Calculations on GaMgSr<sub>2</sub> (Fm-3m) with r²SCAN yield a Ga 4s electron count per atom (filled states) of 1.7, a centre of gravity of the occupied Ga 4s states with respect to the Fermi energy of -5.54 eV, a Ga 4p electron count per atom (filled states) of 3.4 and a centre of gravity of the occupied Ga 4p states with respect to the Fermi energy of -0.94 eV.